First-principles data

r2SCAN+U run on Sr6YCr(BO3)6 (space group R-3) (remark: without LO-TO splitting) finished: highest Γ-point phonon frequency = 1317 cm^-1
r2SCAN+rVV10 run on AgCrTe2 (space group R3m) (remark: without LO-TO splitting) finished: highest Γ-point phonon frequency = 237 cm^-1